Simulation summary

FeRuP₄ (P2/m, #10) by r2SCAN + SOC (remark: The undoped crystal's own electrons and holes change the coefficient by 10 μV/K or more up to 10¹⁹ per cm³ at 600 K and up to 10²⁰ at 900 K, and the second set's often at heavier doping and lower temperature too. Those values hang on the gap, and on giving electrons and holes the same relaxation time. r2SCAN usually makes a gap too narrow. HSE06 gives these bands a gap of 1.11 eV) -> Seebeck coefficient α without doping (third most conductive axis, T = 300 K) 228 μV K⁻¹, Seebeck coefficient α without doping (third most conductive axis, T = 600 K) 98 μV K⁻¹, Seebeck coefficient α without doping (third most conductive axis, T = 900 K) 33 μV K⁻¹
orthorhombic manganese orthovanadate by r2SCAN+U and HSE06 -> static dielectric constant κ 12.0
Ba4Bi2O (I4mm) by DFT-r2SCAN -> n (E ⊥ c) 3.007, nc 2.902
CaP₆N₁₂H₄ (Cmce, #64) by DFT-r2SCAN (remark: without LO-TO splitting) -> highest phonon wavenumber at q = 0 (without LO–TO splitting) 3413 cm-1
ZnAs (Pbca) by DFT-r2SCAN -> one-dimensional rms displacement of Zn atoms at 0 K 0.049 Å, one-dimensional rms displacement of As atoms at 0 K 0.041 Å
NaCaBe₂(BO₃)₂F (Cc, #9) by DFT-r2SCAN (remark: signs depend on the cell's orientation) -> electronic contribution to the Pockels coefficient r42 -0.17 pm/V, electronic contribution to the Pockels coefficient r13 0.14 pm/V, electronic contribution to the Pockels coefficient r11 -0.22 pm/V, electronic contribution to the Pockels coefficient r23 -0.15 pm/V, electronic contribution to the Pockels coefficient r62 -0.09 pm/V, electronic contribution to the Pockels coefficient r51 0.16 pm/V
Y2Ag2SeS3 (Cm), at 300 K by DFT-r2SCAN -> single-grain lattice thermal conductivity κl (a axis, 100 nm grain) 1.2 W/mK, lattice contribution to the thermal conductivity along b within one grain of size 100 nm 1.2 W/mK, c-axis lattice thermal conductivity of a single 100 nm grain 1.1 W/mK
La₂OS₂ (P2₁/c, #14), at 600 K by DFT-r2SCAN -> phonon frequency below which 50% of the heat is carried for a grain size of 100 nm 50 cm-1, phonon frequency below which 90% of the heat is carried for a grain size of 100 nm 134 cm-1
LaAgP₄O₁₂ (P2₁/c, #14) by DFT-r2SCAN -> static dielectric constant κ 7.2
Hf₂ON₂ (I4/mmm, #139) by DFT-r2SCAN -> strongest infrared line wavenumber 441 cm-1, maximum IR mode intensity 6322 km/mol, total infrared absorption intensity 8395 km/mol, maximum polar-mode LO frequency ωLO 952 cm-1
CaGa₂As₂ (R-3m, #166), negative charge carriers (e⁻) by r2SCAN + SOC (remark: The undoped crystal's own electrons and holes change the coefficient by 10 μV/K or more up to 10¹⁸ per cm³ at 300 K, up to 10¹⁹ at 600 K and up to 10¹⁹ at 900 K, and the second set's often at heavier doping and lower temperature too. Those values hang on the gap, and on giving electrons and holes the same relaxation time. r2SCAN usually makes a gap too narrow. HSE06 gives these bands a gap of 0.38 eV) -> thermoelectric power at 300 K and a carrier density of 1e+18 cm⁻³ -371 μV K⁻¹, thermoelectric power at 300 K and a carrier density of 1e+19 cm⁻³ -218 μV K⁻¹, thermoelectric power at 300 K and a carrier density of 1e+20 cm⁻³ -77 μV K⁻¹, thermoelectric power at 300 K and a carrier density of 1e+21 cm⁻³ -41 μV K⁻¹
Zn₂InPN₄ (Pmn2₁, #31), negative charge carriers (e⁻) by r2SCAN + SOC -> thermoelectric power at 300 K and a carrier density of 1e+18 cm⁻³ -324 μV K⁻¹, thermoelectric power at 300 K and a carrier density of 1e+19 cm⁻³ -145 μV K⁻¹, thermoelectric power at 300 K and a carrier density of 1e+20 cm⁻³ -40 μV K⁻¹
Sr₂SnS₄ (Ama2, #40), hole carriers by HSE06 + SOC -> thermoelectric power at 300 K and a carrier density of 1e+18 cm⁻³ 646 μV K⁻¹, thermoelectric power at 300 K and a carrier density of 1e+19 cm⁻³ 449 μV K⁻¹, thermoelectric power at 300 K and a carrier density of 1e+20 cm⁻³ 258 μV K⁻¹, thermoelectric power at 300 K and a carrier density of 1e+21 cm⁻³ 95 μV K⁻¹
Pr2BiO2 (I4/mmm) by DFT-r2SCAN -> minimum Pr–O interatomic distance 2.35 Å, minimum Pr–Bi interatomic distance 3.68 Å
CaYP₇O₂₀ (C2/c, #15) by DFT-r2SCAN (remark: without LO-TO splitting) -> highest phonon wavenumber at q = 0 (without LO–TO splitting) 1384 cm-1
Zn2GeSiP4 (I-4), electrons by r2SCAN + SOC -> thermoelectric power at 900 K and a carrier density of 1e+18 cm⁻³ -629 μV K⁻¹, thermoelectric power at 900 K and a carrier density of 1e+19 cm⁻³ -433 μV K⁻¹, thermoelectric power at 900 K and a carrier density of 1e+20 cm⁻³ -250 μV K⁻¹, thermoelectric power at 900 K and a carrier density of 1e+21 cm⁻³ -123 μV K⁻¹